Computed values

When orthorhombic RbLi2P (Pmmn, orthorhombic) is calculated with LAK, the mean atomic volume is 23.1 A^3/atom.

When hexagonal La3TiAs5 (P63/mcm, hexagonal) is calculated with r²SCAN, the mean atomic volume is 23.4 A^3/atom.